| Formula | System | Method | Remark | Shortest Co–C bond length [Å] | Longest Co–C bond length [Å] | min. Co-Ru bond length (to surface) [Å] | max. Co-Ru bond length (adsorbate-substrate) [Å] | Height relative to the topmost heavy atom of the surface before adsorption [Å] |
|---|---|---|---|---|---|---|---|---|
| clean Ru(0001) | Co atom (in C5H5Co; bonded to 5 C, and to 3 Ru of the surface) of the adsorbed product of the step Co(C5H5)(CO)* → Co(C5H5)* + CO* (earlier: CoCp(CO)2 dissociates at its bond to CO), surface coverage 0.99 nm⁻² | r2SCAN+rVV10 | not fully relaxed in its magnetic state; may be in another magnetic state; the product may have lower forms | 2.07 | 2.08 | 2.37 | 2.39 | 1.7 |